| compound | theory | grain boundary specific resistivity [fΩ m²] |
|---|---|---|
| Σ17(410) grain boundary in Cu (structure 2) with a vacancy at the large-volume site | r²SCAN (CP2K, on a learned potential's structure) | 0.127 |